Calculated properties

rhombohedral Na1 O6 Pb2 Pu1 (space group R3, rhombohedral) was studied in r2SCAN+U, where its nearest-neighbour Pu–O distance equals 2.00 angstrom, its nearest-neighbour Na–O distance equals 2.32 angstrom and its nearest-neighbour Pb–O distance equals 2.52 angstrom.
Within r2SCAN+rVV10, C14H12CoN4O5 (space group C2/m) is found to have a magnetic moment of 0.1 Bohr magnetons per atom.
rhombohedral C5 Cr1 Ti4 (space group R-3m, rhombohedral) was studied in DFT (r2SCAN), where its free-carrier plasma frequency equals 3.13 eV, its rms electron group velocity at E_F equals 3.64 ×10⁵ m/s, its resistivity–mean free path product (ρλ) equals 20.5 ×10⁻¹⁶ Ω m², its minimum unscreened plasma frequency equals 2.60 eV, its Drude plasma energy (maximum over directions) equals 3.37 eV and its resistivity × MFP along the best axis equals 17.1 ×10⁻¹⁶ Ω m².
cubic Au1 Pd1 Sc1 Zr1 (space group F-43m, cubic) was studied in DFT (r2SCAN), where its 450 nm reflectance equals 27 %, its 550 nm reflectance equals 39 %, its 633 nm reflectance equals 56 % and its 650 nm reflectance equals 58 %.